DFT results

WFeIr2 (P4/mmm, No. 123)
functional: MACE-MPA-0 (machine-learned potential)
C44: 199.7 GPa
ν (Hill average): 0.243
longitudinal sound speed in the polycrystalline material: 5.545 km/s
S-wave velocity of the polycrystalline material: 3.231 km/s
Debye temperature ΘD from the average sound velocity: 443.3 K

HgBe7S5Se3 (P3m1, No. 156)
functional: r²SCAN
threshold energy for strong absorption (10 per micrometer): 4.190 eV
power reflection coefficient at 589 nm: 18.67 %
index of refraction at 589 nm: 2.521
extinction coefficient k at 589 nm: 0.041
index of refraction at 193 nm: 3.592
extinction coefficient k at 193 nm: 1.321

B1 CdSe, +3.6% [110]/[001] shear strain
functional: GGA-PBEsol
calculated electronic band gap: 0.00 eV
expt.: unstrained CdSe (P63mc): band gap = 1.7 eV (bulk)

Lu6TeO12 (R-3, No. 148), using the Sc6TeO12 cell parameters
functional: GGA-PBEsol
directionally averaged hole effective mass (harmonic mean): 2.182 m₀